Q: What does DFT (r2SCAN) give for barium copper germanide (BaCuGe3) (space group No. 107)?
A: The calculated bandgap energy is 0.00 eV.

Q: What does hybrid DFT (HSE06) give for Ra2Pt3O8 (space group C2/m)?
A: The calculated bandgap energy is 2.33 eV.

Q: What does r2SCAN+rVV10 give for RbNa2SbS4 (space group I-42m)?
A: The calculated bandgap energy is 2.73 eV.

Task: estimate the hybrid DFT (HSE06) result for Cs2Al2Sb2O7 (space group P-3m1).
Answer: calculated bandgap energy 4.72 eV

Q: What does hybrid DFT (HSE06) give for Ce4ThN5 (space group I4/m)?
A: The calculated bandgap energy is 0.00 eV.

Q: What does hybrid DFT (HSE06) give for U2Cm3O10 (space group No. 8)?
A: The calculated bandgap energy is 2.19 eV.

Q: What does hybrid DFT (HSE06) give for C14H14Cl2CoN4 (space group No. 4)?
A: The calculated bandgap energy is 4.38 eV.

Task: estimate the r2SCAN+rVV10 result for La6GeSi2Br3 (space group No. 12).
Answer: calculated bandgap energy 0.00 eV